{"formula": "CdZn4Se3Te2", "sg": "Imm2", "xc": "Stillinger-Weber (force field)", "incompressibility [GPa]": 66}
{"formula": "Sn2Si3Ge3", "sg": "Pm", "xc": "SevenNet-0 (machine-learned potential)", "lowest zone-center optical phonon frequency (negative if imaginary) [cm⁻¹]": 51.74}
{"formula": "V3Ru", "sg": "Cmcm", "case": "lattice parameters set to Ti3Ru values", "xc": "HSE06 hybrid DFT", "mean density of states in a window of roughly ±0.2 eV centred on EF [states/eV per atom]": 0.505}
{"formula": "zinc blende BeTe", "case": "sheared by +4.5% between the [110] and [001] axes", "xc": "GFN1-xTB (tight binding)", "ΔE vs. the undeformed cell [meV/atom]": 10.10, "shear stress σs [GPa]": 3.364}
{"formula": "ZrTiS4Br4", "sg": "C2", "xc": "r2SCAN+D3(BJ)", "ΔEf [eV atom⁻¹]": -1.40}
{"formula": "CaAu2GeS4", "sg": "I222", "xc": "PBEsol+D3(BJ)", "electron band mass [mₑ]": 0.31}
{"formula": "HfAg5", "sg": "P4/mmm", "xc": "vdW-DF2", "ΔEf [eV atom⁻¹]": 0.03}
{"formula": "AuNiS2", "sg": "R-3m", "xc": "GGA-PBEsol", "calculated band-gap energy [eV]": 0.00}